First-principles data

[PBE0-D3(BJ)//ωB97X-D3(BJ)] the reactant complex of the gas-phase oxidative addition Rh(acac)(CO) + SiH2Cl2 → Rh(SiH2Cl)(acac)Cl(CO), singlet; acac: acetylacetonate (remark: not checked against measurements): enthalpy minus the summed enthalpies of the isolated reactants, all at 298 K = -85.5 kJ/mol
[ωB97M-V//ωB97X-D3(BJ)] gas-phase dissociation TaCl4(OiPr)⁺ → TaCl4 + OiPr⁺ (rearranged) (remark: not checked against measurements): D(0 K) = 0.04 eV